Computed values

Crystal	Space group	Case	Theory	Remark	Result	measured
gamma-nickel orthosilicate	-	-	PBE	-	unit-cell parameter a 8.124 Å	a = 8.02 Å (spinel, high-pressure phase)
Ga2TeSe	-	nanosheet	PBE	doubtful	ionization potential 5.44 eV	-
InCl	Cmcm	(100) surface, 4.3 Å film	r2SCAN	-	surface energy σ 0.12 J m-2	-
Si2GeC	P63mc	-	GFN1-xTB (tight binding)	-	density of states N(E) averaged over approximately EF ± 0.4 eV 0.077 states/eV per atom	-